At the PBEsol level, the (110) surface of Ti2CrAg [P4/mmm] (4.3 Å film) shows a work function of 4.16 eV.

At the r2SCAN level, cubic CoRuY₂(110) [Fm-3m] (thickness t = 14.1 Å) (remark: doubtful: the cells may be in different spin or electronic states, so their differences needn't come from the stated change) shows a work function of 3.58 eV.

At the r2SCAN level, tetragonal Al₄Cu₃Mn(110) [P4/mmm] (thickness t = 6.2 Å) shows a work function of 4.52 eV.

According to HISS, the (110) surface of HfTiTaPd [P4mm] (6.8 Å film) has a work function of 4.18 eV.